Computed values

## bare Co(0001), MoO2Cl2 adsorbed, 0.84 nm² cell
RPBE//r2SCAN+rVV10 results
remark: not checked against measurements
molecular E_ads, negative for exothermic adsorption: -0.46 eV

## TiN(111), with a full layer of F in the places of the next N, MoF6 adsorbed, 0.93 nm² cell
r2SCAN+rVV10 results
remark: not checked against measurements; includes a rearrangement of the surface
molecular E_ads, negative for exothermic adsorption: -2.11 eV

## Pt(111) (clean surface), tricarbonyl(2,3-dimethylbutadiene)ruthenium adsorbed, 1.07 nm² surface unit cell
r2SCAN+rVV10 results
remark: its electronic state is in doubt; the adsorbed molecule has a nearly broken bond
molecular E_ads, negative for exothermic adsorption: -3.13 eV

## W(110) (clean surface), tricarbonyl(cycloheptatriene)molybdenum adsorbed on a full inhibitor layer of acetic acid (bound by AcOH → C2H3O2* + ½ H2; 7.4 per nm²), 1.48 nm² surface unit cell
rev-vdW-DF2//r2SCAN+rVV10 results
remark: not checked against measurements
molecular E_ads, negative for exothermic adsorption: -0.57 eV